With r²SCAN+rVV10, we obtain for the reaction Si-O + NH3 → Si-NH2 + H-O of one molecule with one Si-O bond in porous low-k organosilicate glass (SiCOH) with two methyl groups per three Si atoms (simulated as Si27C18O45H54) (TS, one site selected for a low TS, site geometry: d(Si–O) = 1.64 Å, ∠Si–O–Si = 128°, neighbors: 3 O + 1 C (attacked Si), 2 Si (leaving O)) (remark: the glass is a bond-switching model) an imaginary normal-mode frequency with the remainder of the glass matrix immobilized of 71 1/cm, a separation between the Si under attack and the departing O of 2.35 angstrom, a distance between the attacked Si and the N of the molecule of 1.88 angstrom, a r(N_mol···H_transferred) of 1.07 angstrom and a distance between the leaving O and the transferred H of 1.58 angstrom. With r²SCAN+rVV10, we obtain for the reaction Si-C + HBr → Si-Br + H-C of one molecule with one Si-C bond in amorphous hydrogenated silicon carbonitride (a-SiCN:H) containing 39 at.% hydrogen (Si36N22C28H54 model) (at the transition state for a single 1.92 Å bond selected for its low TS energy, attacked Si coordinated by 2 N and 2 C, leaving C by 1 H and 3 Si at 93°, 102° and 146° to that bond) (remark: the glass is a bond-switching model; the highest of 2 saddles) an imaginary normal-mode frequency with the remainder of the glass matrix immobilized of 637 1/cm, a separation between the Si under attack and the departing C of 1.98 angstrom, a distance between the attacked Si and the Br of the molecule of 3.56 angstrom, a r(Br_mol···H_transferred) of 1.66 angstrom and a distance between the leaving C and the transferred H of 1.56 angstrom. Calculations on the reaction Si-O + NH3 → Si-NH2 + H-O of one molecule with one Si-O bond in amorphous phosphosilicate with a 1:8 phosphorus-to-silicon atom ratio (represented by Si32P4O74) (in the activated complex for reaction at Si in 4-fold O coordination, cleaving a typical 1.62 Å bond to O that links 2 Si at an angle of 131°) with r²SCAN+rVV10 (remark: the glass is a bond-switching model) yield an imaginary normal-mode frequency with the remainder of the glass matrix immobilized of 166 1/cm, a separation between the Si under attack and the departing O of 2.66 angstrom, a distance between the attacked Si and the N of the molecule of 1.80 angstrom, a r(N_mol···H_transferred) of 1.08 angstrom and a distance between the leaving O and the transferred H of 1.55 angstrom. With r²SCAN+rVV10, we obtain for the reaction Si-C + NH3 → Si-NH2 + H-C of one molecule with one Si-C bond in hydrogenated amorphous silicon carbide (SiC:H) with 42% H (modelled as Si40C44H60) (at one 1.91 Å bond picked as typical, with the attacked Si bonded to 4 C, and the leaving C to 1 H and 3 Si at angles of 107°, 111° and 115° to the bond, at the transition state) (remark: the glass is a bond-switching model) an imaginary normal-mode frequency with the remainder of the glass matrix immobilized of 1226 1/cm, a separation between the Si under attack and the departing C of 2.62 angstrom, a distance between the attacked Si and the N of the molecule of 1.85 angstrom, a r(N_mol···H_transferred) of 1.22 angstrom and a distance between the leaving C and the transferred H of 1.39 angstrom.